compound & symmetry & method & RI (long-wavelength limit) & high-frequency relative permittivity & double refraction at long wavelengths & birefringence at 589 nm & lowest photon energy with direct absorption coefficient α$_{dir}$ ≥ 1 μm⁻¹ [eV] & calculated absorption onset energy minus bandgap [eV] \\
\hline
V3Sb(PO4)6 & P1 & r²SCAN shifted to the HSE06 gap & 2.09 & 4.37 & 0.323 & 1.867 & 1.85 & 0.02 \\